Calculated properties

Task: estimate the PBEsol on HSE06 geometries result for a complex of an O vacancy defect and H at an interstitial site (Vac(O)–H(i)) in ordered Hf0.5Zr0.5O2 [No. 7] (polar orthorhombic phase, Hf and Zr in alternate (001) planes, charge -2, spin 1/2, on the O site with 1 Hf and 2 Zr at a mean 2.11 Å, about C1 symmetry, nucleus: Zr with 1 H at 2.10 Å and 6 O at 2.10 to 2.75 Å, 3.17 Å from the atom with the most spin) (remark: hardly checked against measurements for such a metal; much of the isotropic part may be the PAW potential's error; the isotropic part is numerically unsure by about 3 MHz; the orbital term is left out, and may be large; the isotropic part lacks core polarization).
Answer: ⁹¹Zr Fermi contact term A_iso -49.3 MHz

Q: What does HSE give for a complex of F on the O site and an O vacancy defect (F(O)–Vac(O)) in m-zirconium dioxide (charge 0, spin 1/2, on the O site with 4 Zr at a mean 2.21 Å and the O site with 3 Zr at a mean 2.09 Å, about C1 symmetry, nucleus: Zr with 5 O at 2.11 to 2.23 Å and 1 F at 2.23 Å, with the most spin) (remark: hardly checked against measurements for such a metal; much of the isotropic part may be the PAW potential's error; the isotropic part is numerically unsure by about 3 MHz; the orbital term is left out, and may be large; the isotropic part lacks core polarization)?
A: The ⁹¹Zr Fermi contact term A_iso is 47.0 MHz.